Calculated properties

monoclinic Hf₂KS₄ (P2₁/m) | r2SCAN meta-GGA | compression modulus 40 GPa